## trigonal TlY2CuO4 (P-3m1)
HSEsol results
calculated E_gap: 1.8 eV

## Ni12Ga4C3 (Im-3m)
DFT (r2SCAN) results
theoretical density: 8.38 g cm⁻³
energy of cohesion: 4.86 eV atom⁻¹
total DOS at the Fermi energy: 0.615 per eV per atom

## monoclinic Y2MgGeO6 (P2_1/c)
hybrid DFT (HSE06) results
atomic volume: 11 Å3/atom

## cubic TiNiZn2 (F-43m), (210) slab, NM calculation
DFT (r2SCAN) results
surface formation energy: 1.9 J m-2